Simulation summary

Formula; Case; Method; Remark; Zero-point correction to the adsorption energy before reaction [eV]
Si(100)-(2×1), with one Cl on each dimer atom; "etch step (*Ge)2(*GeCl)SiCl + Cl(g) → (*Ge)2SiCl2 + *GeCl• (Cl• breaking the Si-Ge dimer bond, from the Si side; Ge in place of three of the site's Si neighbours), 1.18 nm² cell"; r²SCAN+rVV10; without the halogen atom's spin-orbit coupling; 0.01